First-principles data

Calculations on CoTa (space group Pm-3m) with SCAN (remark: not the ground state) yield an average vF of 4.871 10⁵ m/s, a spin polarization near the Fermi level of 28.85 % and a maximum local spin moment of 1.608 μ_B. With vdW-DF-C09, we obtain for WAs2 (space group I4/mmm) (remark: doubtful) an average vF of 5.136 10⁵ m/s.